Computed values

crystal & symmetry & system & method & electron affinity [eV] \\
\hline
Nb$_{2}$O$_{2}$F$_{3}$ & C2/c & (001)-oriented surface, t$_{film}$ = 10.7 Å & DFT-r2SCAN & 3.71 \\
Sn$_{2}$NiF$_{6}$ & - & two-dimensional crystal & DFT-r2SCAN & 4.04 \\
Sr2NiO3Cl & - & (100) film, about 8 Å thick, with V for the outermost Ni & DFT-r2SCAN & 3.60 \\
In2Ga3AsSb4 & Imm2 & (100) surface, 6.6 Å film & HSE03 & 4.44 \\